{"formula": "V_O + H near the interface of a-Al2O3 on a-InGaZnO4", "case": "1.4 Å into the amorphous Al2O3 from interface 2", "xc": "HISS", "remark": "one site in one model; a nearby site is lower; a lower state of another sort isn't counted; a lower structure may be missing; not checked against measurements", "binding energy with respect to atomic H (positive = exothermic binding) at E_F = E_C of amorphous InGaZnO4 [eV]": 2.62}
{"formula": "individual In atom on free-standing graphene with a pore-6 defect (six atoms of one ring removed) and 6 O substitutionals on the rim sites", "xc": "HSE06+rVV10 on r2SCAN+rVV10 geometries", "remark": "not checked against measurements; leaving the opening costs more", "penetration barrier through the sheet from the landing site [eV]": 0.00}
{"formula": "bare α-Al2O3(0001)", "case": "ordered monolayer of the phosphonic acid C12H24F3O3P (R-PO(OH)2 → RPO3H* + H*, R = 12,12,12-trifluorododecyl, H* on a surface anion), 3.41 molecules per nm², 2 per cell", "xc": "BEEF-vdW on rev-vdW-DF2 geometries", "remark": "this kind of calculation missed its lab check; such changes were mostly too negative; protons moved, so the layer isn't quite the equation's product; includes a rearrangement of the surface", "change in work function after coating, taken as the vacuum-level step with band bending neglected [eV]": 0.27}
{"formula": "clean (001) surface of C54-type TiSi2", "case": "MoO2Cl2 adsorbed on a full inhibitor layer of butanal (bound by butanal → C4H7O* + H*; 3.8 per nm²), 1.57 nm² cell", "xc": "rev-vdW-DF2//r2SCAN+rVV10", "remark": "not checked against measurements; includes a rearrangement of the surface; other bonds change too; the reference layer relaxed to a lower form; the slab has a lower form", "molecular adsorption energy (negative if bound) [eV]": -1.82}
{"formula": "In-Ga-Zn oxide (amorphous, 5:1:6 metal atomic ratio)", "case": "Zn atom (bonded to 4 O at 1.89 to 2.00 Å), defect-free, quenched sample 4", "xc": "r2SCAN with semicore states", "remark": "such values missed their lab check; a learned potential made the glass", "⁶⁷Zn NMR quadrupolar coupling parameter C_Q [MHz]": -13.4}
{"formula": "single nickel atom substituted into the copper lattice 2.1 Å beneath the (111) face", "xc": "rev-vdW-DF2", "height of the nickel atom over the uppermost atoms of the pristine surface [Å]": -2.06, "off-site relaxation distance of nickel [Å]": 0.00, "Ni–Cu nearest-neighbour distance [Å]": 2.51, "q_Bader(Ni) [e]": -0.07, "largest atomic displacement in the host lattice [Å]": 0.03}
{"formula": "Si", "case": "Pt substitutional, charge +1, spin 1/2, about C3v symmetry, nucleus: Si with 4 Si at 2.36 Å, 9.81 Å from the atom with the most spin, mean of 3 alike", "xc": "HSE06", "remark": "rough, as it's sensitive to the k-mesh; the isotropic part lacks core polarization", "smallest-magnitude principal value of the ²⁹Si hyperfine tensor [MHz]": -1.64, "²⁹Si A-tensor principal component of second-largest magnitude [MHz]": -1.77, "largest-magnitude principal value of the ²⁹Si hyperfine tensor [MHz]": -5.09}
{"formula": "bare α-quartz SiO2(0001), closed by siloxane bridges", "case": "band of the umbrella of CH3 bonded to N (4 modes per cell) at the reacting site after the step Hf(NEtMe)4 → Hf(NEtMe)3* + NEtMe*, 1.4 nm² cell", "xc": "r2SCAN+rVV10", "remark": "such values missed their lab check in r2SCAN+rVV10; the product may have lower forms", "intensity-weighted average harmonic wavenumber [cm-1]": 1447, "harmonic band position after H → D exchange [cm-1]": 1112}
{"formula": "(2×1) Si0.5Ge0.5(100) with one hydrogen atom chemisorbed on each atom of the surface dimers", "case": "etch step H2O2(g) → H2O (near the surface, with no covalent bond to it) + O (on the site's neighbour Si and a further Ge), with the surface's Si-Ge parted (the first reaction of H2O2 near the Si-Si back bond of (*Ge)(*GeH)(*Si)SiH), at a site with one Si that starts bonded to Si at 2.36, Si at 2.36, Si at 2.39 and Ge at 2.41 Å, 1.22 nm² cell", "xc": "rev-vdW-DF2//r2SCAN+rVV10", "remark": "not checked against measurements; one random arrangement of the alloy", "binding energy of the reactant to the surface (negative if bound) [eV]": -0.28, "energy change on forming the product from the separated reactants [eV]": -3.94}
{"formula": "amorphous InGaZnO4 (a-InGaZnO4)", "case": "O atom (bonded to 2 In and 2 Zn; 3.99 Å from the defect) at an O vacancy holding one H (charge -1; as H on metal; the missing O was bonded to 1 In, 1 Ga and 1 Zn; nearest metals In at 1.5 Å, Ga at 1.6 Å, Ga at 2.6 Å, Ga at 3.5 Å and Ga at 3.6 Å)", "xc": "LAK on r2SCAN geometries", "remark": "such values missed their lab check; a learned potential made the glass; the structure isn't a minimum in HSE06; metals trap two of the electrons, and in HSE06 such forms are almost never as stable as charge +1", "oxygen-17 quadrupolar coupling C_Q [MHz]": 2.11}
{"formula": "gaseous SiH3(OEt)", "xc": "PBE0-D3(BJ)", "magnitude of the dipole moment [D]": 1.12, "HOMO energy level [eV]": -8.11, "computed E_LUMO − E_HOMO [eV]": 7.93, "zero-point vibrational energy [kJ/mol]": 250.7, "S° at T = 298 K [J/(mol K)]": 325, "calculated harmonic wavenumber of the strongest IR absorption band [cm-1]": 2196}
{"formula": "gaseous HfOI⁺", "case": "cation of: iodooxohafnium", "xc": "ωB97M-V//ωB97X-D3(BJ)", "ground-state 2S + 1 value": 1}
{"formula": "substitutional C on one Sc site 2.6 Å below the Sc-terminated ScSi(010) surface", "case": "axes c < a < b, C relaxes off the site", "xc": "BEEF-vdW on rescaled rev-vdW-DF2 geometries", "remark": "the same calculation in rev-vdW-DF2 missed its lab check on pure metals; run without spin, though it may be magnetic; metastable, as the impurity lies lower away from the site", "substitution energy of C for Sc (C referenced to gas-phase CH4 minus 2 H2, Sc to solid Sc) [eV]": 5.69}
{"formula": "[Cu(H2O)6]²⁺ + N2H4 ⇌ [Cu(N2H4)(H2O)5]²⁺ + H2O in water", "case": "ligand, in any protonation state: hydrazine", "xc": "PBE0-D3(BJ)/SMD//B3LYP-D4 with no outer waters", "remark": "the same calculation in ωB97M-V/SMD missed its lab check; the method's mean absolute error on like measurements is 8.8 log units", "log K for binding at 25 °C": 9.4}
{"formula": "gaseous Pb(OH)4⁺", "case": "doublet, cation of: tetrahydroxolead", "xc": "ωB97X-D3(BJ)", "Pb partial atomic charge (Hirshfeld) [e]": 0.98, "q_min (Hirshfeld, one OH ligand) [e]": -0.07, "highest net Hirshfeld charge of any hydroxido ligand [e]": 0.26, "Hirshfeld N_α − N_β for the Pb atom": 0.02, "minimum Hirshfeld spin population on an OH ligand": 0.00, "highest net Hirshfeld spin carried by any one hydroxo (OH) group": 0.98}
{"formula": "C–C scission step star-C4* → CCC* + C* on the Si-terminated (111) facet of CoSi2", "case": "star-C4: three bare carbon atoms around a fourth", "xc": "r2SCAN+rVV10//rev-vdW-DF2", "remark": "the same calculation in rev-vdW-DF2 missed its lab check; the surface itself rearranges", "forward activation barrier from the adsorbed reactant [eV]": 1.40}
{"formula": "β-Si3N4", "sg": "P63/m, no. 176", "case": "Si-site Au, net spin 1 μB at charge -2 and 0 μB at charge -3", "xc": "HSE06", "remark": "such values missed their lab check", "luminescence band width at 0 K for capture of an electron by the defect with charge -2 [eV]": 0.41, "emission bandwidth at 0 K for hole capture by a center of charge -3 [eV]": 0.44}
{"formula": "Mo", "sg": "Im-3m, no. 229", "case": "under a constant hydrostatic tension of 2 GPa, in tension along [100], other stresses relaxed, stress and strain counted from the hydrostatic state", "xc": "PBEsol", "remark": "not checked against measurements", "theoretical tensile strength, taken at the first true-stress peak [GPa]": 29.5, "nominal tensile strain at the stress maximum [%]": 12.5}
{"formula": "NiSi", "sg": "Pnma, no. 62", "case": "interstitial P (P_i) diffusion, at rest P takes a site of Ni and pushes that atom out, in the fastest direction, along [010], under 1 bar of P2, as if the solution stayed dilute and no compound formed", "xc": "PBEsol + harmonic transition-state theory on rescaled r2SCAN geometries and vibrations", "remark": "not checked against measurements; one saddle of the network is mostly a move of host atoms, with an assumed prefactor; reaching this path from the most stable site may cost more", "log10 permeability in atoms/(m·s) at 100 °C": -22.1, "log10 permeability in atoms/(m·s) at 400 °C": -4.7, "log10 permeability in atoms/(m·s) at 800 °C": 3.5}
{"formula": "extra Li atom in borophosphosilicate glass at a 3:2:14 ratio of B to P to Si", "case": "Fermi level at mid-gap", "xc": "PBEsol on r2SCAN geometries", "remark": "not checked against measurements; the glass is a bond-switching model", "energetically favoured charge state [e]": 1}
{"formula": "dissociation of adsorbed CH2CH(CH2)O into adsorbed CH2CH(CH)O and H on Ir(211)", "xc": "RPBE//rev-vdW-DF2", "remark": "not checked against measurements", "reaction energy with each species adsorbed separately [eV]": 0.09}
{"formula": "S substituting for Ru at the Σ3 (111)[1-10] symmetric tilt grain boundary in CsCl-type RuAl", "case": "1.62 solute atoms per nm²", "xc": "PBEsol", "remark": "not checked against measurements", "minimum E_seg with respect to an equivalent bulk RuAl site (negative if bound) [eV]": -1.39}
{"formula": "gaseous [CaEt2]2", "xc": "PBE0-D3(BJ)", "smallest Ca-C interatomic distance, central atom to ligand [Å]": 2.383, "longest Ca-C bond length, centre to ligand [Å]": 2.642, "intrinsic atomic orbital (IAO) charge of the central Ca atom [e]": 1.73, "Bader charge of the central Ca atom [e]": 1.51, "distance between the two central atoms [Å]": 2.896}
{"formula": "SrIn4", "sg": "I4/mmm, no. 139", "case": "r2SCAN structure", "xc": "LAK + Boltzmann transport with a constant relaxation time", "remark": "the same calculation in r2SCAN missed its lab check on Hall coefficients for a constant mean free path; so anisotropic that a polycrystal's value can lie far from the mean", "ordinary R_H at 295 K (H ∥ a, low-field limit, negative if electron-like) [×10⁻¹⁰ m³/C]": 2.79, "normal Hall coefficient at 295 K in a weak magnetic field parallel to c (negative for n-type conduction) [×10⁻¹⁰ m³/C]": 8.15, "low-field ordinary Hall constant at 295 K, averaged over field directions (positive if hole-like) [×10⁻¹⁰ m³/C]": 4.58}
{"formula": "interstitial H near the interface of Si4O5N2 on Si(001)", "case": "0.1 Å into the Si from interface 1, bonded to 1 N at charge +1, bonded to 1 Si at charge -1, Fermi level at the VBM of Si, against H2 molecules", "xc": "HSE06", "remark": "one site in one model; not checked against measurements", "defect formation energy in charge state +1 [eV]": -0.26, "defect formation energy in charge state 0 [eV]": 1.14, "defect formation energy in charge state -1 [eV]": 1.95}
{"formula": "OH-terminated a-MoO3 (4.1 OH/nm²) as a model for molybdenum native oxide", "case": "reaction O-H* + Hf(MeCp)2Me(OMe) → O-Hf(MeCp)2(OMe)* + CH4 (Hf(MeCp)2Me(OMe) = methoxo(methyl)bis(methylcyclopentadienyl)hafnium), 1.46 nm² cell, gas at 10 Pa", "xc": "transition-state theory on rev-vdW-DF2//r2SCAN+rVV10", "remark": "this method missed its lab check on sticking probabilities; a lower, reacted state exists; an electron probably moves on adsorption; an upper limit; from a constrained structure, not a true saddle; one patch of a glass that a learned potential made; with estimated vibrations", "log10(k/s⁻¹) from the adsorbed state at 250 °C": 4.1}
{"formula": "amorphous Ta2O5 with 4.7 OH per nm²", "case": "reaction [C4H9S]* + MoO2Cl2 → Cl* + [C4H9S]MoO2Cl at a full inhibitor layer of butanethiol (bound by BuSH + OH* → C4H9S* + H2O; 3.1 per nm²), 1.27 nm² cell", "xc": "ωB97M-V//r2SCAN+rVV10", "remark": "not checked against measurements; one patch of a glass that a learned potential made; the slab has a lower form", "final-state energy with products adsorbed, relative to reactants at infinite separation [eV]": -1.13, "reaction energy from the separated reactants to the separated products [eV]": 0.08}
{"formula": "V_OH defect (one H inside an O vacancy) in a-In-Ga-Zn-O with In:Ga:Zn = 1:2:1", "case": "mean over sites", "xc": "HSE06 + transition-state theory with r2SCAN prefactors", "remark": "a learned potential made the glass; not checked against measurements; in r2SCAN it would probably ionise first at some sites", "log10 of the hop rate (s⁻¹) for the lowest-barrier H jump between metal atoms, charge state +1, 100 °C": -8.3, "log10 of the hop rate (s⁻¹) for the lowest-barrier H jump between metal atoms, charge state +1, 250 °C": -2.0, "log10 of the hop rate (s⁻¹) for the lowest-barrier H jump between metal atoms, charge state +1, 400 °C": 1.4}
{"formula": "H2 adsorbed on the Cl-precovered Al-terminated θ-CuAl2(001) surface (9.6 Cl atoms/nm²)", "case": "1.46 nm² cell", "xc": "rev-vdW-DF2", "remark": "this method missed its lab check on clean surfaces; the surface itself rearranges; the layer has a lower arrangement that the search missed; may include a further rebuilding of the surface", "adsorption energy E_ads (negative = bound) [eV]": -0.11, "adsorption energy relative to that on the clean surface (positive = destabilized) [eV]": -0.05}
{"formula": "wurtzite AlN", "sg": "P63mc", "case": "Sr on Al's site, charge -1, no free-carrier scattering, 1e20 defects/cm³, averaged over directions", "xc": "PBEsol (partly with r2SCAN force constants) + T-matrix and Boltzmann transport", "remark": "the same calculation in r2SCAN missed its lab check on dopants that give free carriers", "phonon thermal conductivity at 300 K with the defect's mass mismatch but unchanged force constants [W/(m·K)]": 152}
{"formula": "oxygen vacancy near the a-HfO2/a-InGaZnO4 interface", "case": "6.7 Å into the amorphous InGaZnO4 from interface 2, total charge 0, reaction: the O vacancy + H2 → 2 H on its cations", "xc": "HSE06", "remark": "one path at one site in one model; may include a change elsewhere in the stack; the products have a lower arrangement; not checked against measurements", "reverse energy barrier [eV]": 1.05}
{"formula": "scandium and niobium co-doped HfO2, monoclinic P21/c polymorph, 12.5% and 12.5% of cation sites respectively", "case": "stress-free, one quasi-random Hf24Sc4Nb4O64 cell", "xc": "r2SCAN+rVV10", "remark": "not checked against measurements", "tr(ε_∞)/3": 4.81}